Cr1 Ni4 (I4/m) by PET-OMat-S (machine-learned potential) -> elastic tensor component C44 148.9 GPa, Poisson's ratio (Hill) 0.284, polycrystalline longitudinal sound velocity 6.256 km/s, polycrystalline shear wave velocity 3.435 km/s, Debye temperature (elastic) 515.8 K
Cu1 F1 Sb1 Sr1 (P4/nmm) by PET-MAD-S 1.6 (machine-learned potential) -> elastic tensor component C44 39.92 GPa, Poisson's ratio (Hill) 0.306, polycrystalline longitudinal sound velocity 3.908 km/s, polycrystalline shear wave velocity 2.068 km/s, Debye temperature (elastic) 251.1 K
ordered Hf0.75Ti0.25C (I4/mmm) by PET-OMat-S (machine-learned potential) -> elastic tensor component C44 148.4 GPa, Poisson's ratio (Hill) 0.217, polycrystalline longitudinal sound velocity 6.406 km/s, polycrystalline shear wave velocity 3.851 km/s, Debye temperature (elastic) 553.9 K
Hf1 N1 Nb2 (P4/nmm) by GGA-PBEsol -> elastic tensor component C44 51.14 GPa, Poisson's ratio (Hill) 0.360, polycrystalline longitudinal sound velocity 5.277 km/s, polycrystalline shear wave velocity 2.466 km/s, Debye temperature (elastic) 337.2 K
Ag3 Cu1 (I4/mmm) by EAM (force field) -> elastic tensor component C44 54.53 GPa, Poisson's ratio (Hill) 0.362
Au1 Ba2 P1 (R3m) by PET-OMAD-S (machine-learned potential) -> elastic tensor component C44 16.55 GPa, Poisson's ratio (Hill) 0.311, polycrystalline longitudinal sound velocity 2.719 km/s, polycrystalline shear wave velocity 1.424 km/s, Debye temperature (elastic) 144.8 K
Ga5P3As2 (I-4m2) by PET-OMAD-S (machine-learned potential) -> elastic tensor component C44 55.12 GPa, Poisson's ratio (Hill) 0.258, empirical Vickers hardness estimate 6.307 GPa, polycrystalline longitudinal sound velocity 5.246 km/s, polycrystalline shear wave velocity 2.996 km/s, Debye temperature (elastic) 358.7 K
Hf3TiC2N2 (P4/mmm) by PET-OMat-S (machine-learned potential) -> elastic tensor component C44 153.3 GPa, Poisson's ratio (Hill) 0.215, polycrystalline longitudinal sound velocity 6.473 km/s, polycrystalline shear wave velocity 3.900 km/s, Debye temperature (elastic) 567.1 K
AgCuAl2 (P63mc) by MACE-MPA-0 (machine-learned potential) -> elastic tensor component C44 14.98 GPa, Poisson's ratio (Hill) 0.416, polycrystalline longitudinal sound velocity 4.351 km/s, polycrystalline shear wave velocity 1.645 km/s, Debye temperature (elastic) 221.8 K
Al5 Ni2 Ru3 (P4/mmm) by MACE-MPA-0 (machine-learned potential) -> elastic tensor component C44 106.8 GPa, Poisson's ratio (Hill) 0.262, polycrystalline longitudinal sound velocity 6.711 km/s, polycrystalline shear wave velocity 3.812 km/s, Debye temperature (elastic) 536.1 K
Hf1 O1 Sc2 W1 (P4/mmm) by CHGNet 0.3.0 (machine-learned potential) -> elastic tensor component C44 37.22 GPa, Poisson's ratio (Hill) 0.400, polycrystalline longitudinal sound velocity 4.133 km/s, polycrystalline shear wave velocity 1.685 km/s, Debye temperature (elastic) 219.8 K
In7 N1 P6 (R3m) by GGA-PBEsol -> elastic tensor component C44 27.82 GPa, Poisson's ratio (Hill) 0.308, empirical Vickers hardness estimate 4.684 GPa, polycrystalline longitudinal sound velocity 4.738 km/s, polycrystalline shear wave velocity 2.496 km/s, Debye temperature (elastic) 288.4 K
Al1 Mg1 Pt1 Rh1 (F-43m) by GGA-PBEsol -> elastic tensor component C44 100.4 GPa, free-carrier plasma energy averaged over all directions 5.404 eV, mean ρ_0 × λ over crystal directions 13.64 10⁻¹⁶ Ω m², Poisson's ratio (Hill) 0.352, polycrystalline longitudinal sound velocity 4.911 km/s, polycrystalline shear wave velocity 2.345 km/s
In2GaP2Sb (I-4m2) by PET-OMat-S (machine-learned potential) -> elastic tensor component C44 30.04 GPa, Poisson's ratio (Hill) 0.296, empirical Vickers hardness estimate 3.691 GPa, polycrystalline longitudinal sound velocity 4.168 km/s, polycrystalline shear wave velocity 2.242 km/s, Debye temperature (elastic) 246.9 K
Al2 Be1 N4 Si1 (I-42m) by PET-OMAD-S (machine-learned potential) -> elastic tensor component C44 185.5 GPa, Poisson's ratio (Hill) 0.229, polycrystalline longitudinal sound velocity 10.90 km/s, polycrystalline shear wave velocity 6.464 km/s, Debye temperature (elastic) 1009 K
Mo3 Ta1 Ti2 (P3m1) by MACE-MPA-0 (machine-learned potential) -> elastic tensor component C44 79.58 GPa, Poisson's ratio (Hill) 0.367, polycrystalline longitudinal sound velocity 5.341 km/s, polycrystalline shear wave velocity 2.448 km/s, Debye temperature (elastic) 323.9 K
Cl6 In1 Sc1 Tl2 (R3) by MACE-MPA-0 (machine-learned potential) -> elastic tensor component C44 6.62 GPa, Poisson's ratio (Hill) 0.348, polycrystalline longitudinal sound velocity 2.363 km/s, polycrystalline shear wave velocity 1.140 km/s, Debye temperature (elastic) 117.8 K
Ni2 Ru1 Si3 (P4/mmm) by MACE-MPA-0 (machine-learned potential) -> elastic tensor component C44 52.75 GPa, Poisson's ratio (Hill) 0.385, polycrystalline longitudinal sound velocity 6.336 km/s, polycrystalline shear wave velocity 2.736 km/s, Debye temperature (elastic) 406.4 K
C1 Ge4 Si5 (I-4m2) by HSE -> elastic tensor component C44 83.93 GPa, Poisson's ratio (Hill) 0.211, empirical Vickers hardness estimate 10.69 GPa, polycrystalline longitudinal sound velocity 7.015 km/s, polycrystalline shear wave velocity 4.246 km/s, Debye temperature (elastic) 526.2 K
Ir1 Sc2 Sn1 (P4/mmm) by SevenNet-0 (machine-learned potential) -> elastic tensor component C44 12.60 GPa, Poisson's ratio (Hill) 0.397, polycrystalline longitudinal sound velocity 3.793 km/s, polycrystalline shear wave velocity 1.568 km/s, Debye temperature (elastic) 193.7 K
Hf3Ag (P4/mmm) by PET-OMat-S (machine-learned potential) -> elastic tensor component C44 73.06 GPa, Poisson's ratio (Hill) 0.305, polycrystalline longitudinal sound velocity 3.712 km/s, polycrystalline shear wave velocity 1.965 km/s, Debye temperature (elastic) 237.0 K
Hg1 S2 Te1 Zn2 (P3m1) by Stillinger-Weber (force field) -> elastic tensor component C44 21.83 GPa, Poisson's ratio (Hill) 0.360, polycrystalline longitudinal sound velocity 4.620 km/s, polycrystalline shear wave velocity 2.160 km/s, Debye temperature (elastic) 250.6 K
Ac1 Cs1 F4 (P4/mmm) by SevenNet-l3i5 (machine-learned potential) -> elastic tensor component C44 13.40 GPa, Poisson's ratio (Hill) 0.292, polycrystalline longitudinal sound velocity 3.633 km/s, polycrystalline shear wave velocity 1.970 km/s, Debye temperature (elastic) 235.3 K
Ag1 In1 S2 (P3m1) by PET-OMAD-S (machine-learned potential) -> elastic tensor component C44 11.78 GPa, Poisson's ratio (Hill) 0.392, polycrystalline longitudinal sound velocity 4.045 km/s, polycrystalline shear wave velocity 1.706 km/s, Debye temperature (elastic) 208.0 K [experiment: Ag1 In1 S2 (chalcopyrite, I-42d): Debye temperature = 201 K]